Simulation summary

Ga₂Co₂La [I4/mmm, No. 139] / DFT (LDA) (remark: doubtful: it includes the strain energy of another functional's geometry) / ΔEf: -0.38 eV/atom
Y3Au3Ag3Al2Ga [Imm2] / vdW-DF-C09 (remark: doubtful: it includes the strain energy of another functional's geometry) / ΔEf: -0.58 eV/atom
PbCu₂Se₂Te [Imm2, No. 44] / optB88-vdW / ΔEf: -0.19 eV/atom
SnAu₈Si [P4̄2m, No. 111] / WC / ΔEf: 0.11 eV/atom
Cd₄RbP₂As [R3̄m, No. 166] / AM05 (remark: doubtful: it includes the strain energy of another functional's geometry) / ΔEf: -0.18 eV/atom
Ga5As2Sb3 [R3m] / PET-OMAD-S (machine-learned potential) / ΔEf: -0.17 eV/atom
Ag₂ScSb [P4/mmm, No. 123] / OFR2 / ΔEf: -0.38 eV/atom
InAuMg [F4̄3m, No. 216] / SOGGA / ΔEf: -0.36 eV/atom
NbHf₃CN₃ [Immm, No. 71] / hybrid DFT (HSE06) (remark: doubtful: it includes the strain energy of another functional's geometry) / ΔEf: -1.48 eV/atom
Al₉RuMo₂ [P312, No. 149] / vdW-DF-C09 (remark: doubtful: it includes the strain energy of another functional's geometry) / ΔEf: -0.22 eV/atom
Zn₂ScHf [Fm3̄m, No. 225] / DFT (r2SCAN) / ΔEf: -0.29 eV/atom
Ag₂BaSiSe₄ [I4̄2m, No. 121] / DFT (LDA) / ΔEf: -0.75 eV/atom